| formula | space group | system | theory | remark | lowest zone-center optical phonon frequency (negative if imaginary) [cm⁻¹] |
|---|---|---|---|---|---|
| AsCl2Br | P1 | at 2 GPa | LDA | doubtful: it relaxed to a cell whose proportions differ from the given one's by over 8% | 79.30 |